First-principles data

crystal; system; method; remark; result
(101)-oriented alpha-cristobalite SiO₂ with 4.9 Q3 Si-OH surface sites per nm²; band of the Si-O stretch of OH bonded to Hf and Si (one mode per cell) at the reacting site after the step O-SiMe3* + HfCl4 → O-HfCl3* + SiMe3Cl (earlier: SiMe3(NMe2) binds at O-H and loses NMe2 as HNMe2), 1.6 nm² cell; r2SCAN+rVV10; the product may have lower forms; "mean length of the stretching bonds 1.675 Å; Cartesian force constant between the bond's two atoms (along the bond) 18.7 eV/Å²"
hydroxylated m-HfO₂(-111) with 2.3 terminal and 2.3 bridging OH groups per nm²; "band of the Hf-O stretch of OH bonded to Hf (mixed with the torsion of OH bonded to Hf; one mode per cell) at the reacting site before the step O-H* + GaEt3 → O-GaEt2* + C2H6, 1.3 nm² cell"; r2SCAN+rVV10; such values missed their lab check in r2SCAN+rVV10; harmonic wavenumber 536 cm-1